* RhSi growth on the Si-terminated (011) surface of MnP-type RhSi (lattice parameters b < a < c) by thermal ALD with Rh(CH2CHCH2)3 first, SiH4 second and H2 third, doses: 10 Pa for 2 s then 100 Pa for 10 s then 100 Pa for 10 s, with 5 s purges: a mean-field microkinetic model on optB88-vdW//rev-vdW-DF2 (worse than guessing on published processes) (remark: this model missed its lab check; depends on steps whose barriers are unknown; growth from the precursor alone may be false; the precursor already loosens a ligand as it lands; the model has no sink for the precursor's carbon, so any that stays limits growth; no sign that the precursor is stable) highest temperature of the ALD window (scanned from 50 to 400 °C) 325 °C
* SiH3OCH(CH2N(CH3)2)(CH3)/Cu(111): RPBE//rev-vdW-DF2 (remark: the same calculation in rev-vdW-DF2 missed its lab check; some starts fell apart, so it may be short-lived) adsorption energy (negative if bound) 0.32 eV, formation energy (against CH4(g), NH3(g), H2O(g), SiH4(g) and H2(g)) 5.57 eV
* first transition state in the aqueous cleavage of the Si-O bond of Si(OH)3-OTi(OH)3 (a cluster model of a silicate of Ti) by HF with H3O⁺, 3 further explicit waters, etchant at 1 mol/L, its parts already together, associative path; at this point: Si-F forms: B3LYP-D4/C-PCM Si-O distance (bond to the leaving group) 1.642 Å, magnitude of the imaginary frequency 198 cm-1, Si-F distance (forming bond) 2.258 Å, angle between the forming bond and the bond to the leaving group 82 degrees
* amorphous Si3N4 with 4.3 NH2 and 4.3 NH per nm², reaction N-H* + MoOF4 → N-MoOF3* + HF at a full inhibitor layer of acetylacetone (enol) (bound by Hacac + NH2* → C5H7O2* + NH3; 3.4 per nm²), less one molecule per cell,, 1.16 nm² cell: r2SCAN+rVV10 (remark: one patch of a glass that a learned potential made; the slab has a lower form) Bader charge of the reacting N atom at the transition state -1.67 e, Bader charge of the reacting H atom at the transition state 0.65 e, Bader charge of the reacting Mo atom at the transition state 2.91 e, Bader charge of the reacting F atom at the transition state -0.76 e
* 4H-SiC [P63mc], O on C's site, 4H polytype, charge +2, C3v symmetry, atom: the defect's O, with 4 Si as neighbours: HSE06 at r2SCAN's lattice single-atom (Einstein) wavenumber (stiffest axis, with all other atoms held) 389 cm-1
* anatase titania [I41/amd], Ce_Ti defect: HSE06 hybrid DFT (remark: less sure for a partly filled d or f shell; the carriers may be the host's own; a charge may not be stable; the host's gap is unsure; not checked against measurements) transition level above valence band (+3/+2) 0.80 eV, transition level below conduction band (+3/+2) 2.89 eV, transition level above valence band (+2/0) 1.08 eV, transition level below conduction band (+2/0) 2.61 eV
* MeCHO adsorbed on bare θ-TaN(0001), ending in Ta, coverage 1.12 per nm², intact: r2SCAN+rVV10 (remark: the surface is metastable, as it has a lower form) deformation energy of the surface 0.16 eV, deformation energy of the adsorbate 2.94 eV, interaction energy of the deformed adsorbate and surface -6.47 eV, nonlocal dispersion term of the adsorption energy -0.35 eV
* pair of neutral Mg and As atoms in vacuum, lowest-energy state found, classical scattering from the repulsive branch, as a function of c.m. collision energy: scalar-relativistic PBE0 (remark: not checked against measurements) momentum-transfer cross section (at 100 eV) 3.08 Å², momentum-transfer cross section (at 300 eV) 1.78 Å², momentum-transfer cross section (at 1000 eV) 0.884 Å², momentum-transfer cross section (at 3000 eV) 0.403 Å²
* amorphous Al2O3 surface at a coverage of 7.2 OH per nm², surface O atom (bonded to 2 Al, and to Al of the adsorbate; accepting an H bond from O; 1.3 Å below the adsorbate-free surface's top heavy atom) beside reacted Al(NMe2)3 (turned into C6H19AlN3 (with H from the slab, on Al and O)), at a coverage of 0.90/nm²: r2SCAN+rVV10 (remark: one small patch, and a learned potential made the glass; the surface is metastable, as it has a lower form; other products may be lower) shortest bond length O-Al 1.82 Å, longest bond length O-Al 1.94 Å, bond length O-Al (to the adsorbate) 1.75 Å, hydrogen-bond length from H to its acceptor (accepted from O) 1.89 Å
* a-InGaZnO (In:Ga:Zn = 2:3:1), O atom (bonded to 1 In and 2 Ga; 2.70 Å from the defect) at an O vacancy holding one H (charge +1; as H on metal; the missing O was bonded to 2 In and 1 Ga; nearest metals Ga at 1.7 Å, In at 2.1 Å, In at 3.3 Å, In at 3.5 Å and Ga at 3.6 Å): HSE06 on r2SCAN geometries (remark: such values missed their lab check; a learned potential made the glass) quadrupole coupling C_Q of ¹⁷O 3.18 MHz
* antipolar orthorhombic (Pbca) HfO2 doped with 3.12 cat.% Ba, charge-compensated by oxygen vacancies on 1.56% of the O sites, epitaxially strained to the (001) plane of the polar phase at +1% biaxial strain, in its own lowest-energy orientation, single Hf31BaO63 SQS: r2SCAN+rVV10 volume per cation site 33.44 Å³, mean in-plane stress (positive if tensile) 2.1 GPa
* nickel monoaluminide [Pm-3m], Co_Al defect, element-rich limits at μ_i = μ_i(pure element) or where a vacancy formation energy reaches zero, other compounds neglected: PBEsol on r2SCAN geometries (remark: not checked against measurements) solution energy (Ni-rich, Co from bulk Co) 0.43 eV, solution energy (Al-rich, Co from bulk Co) 1.55 eV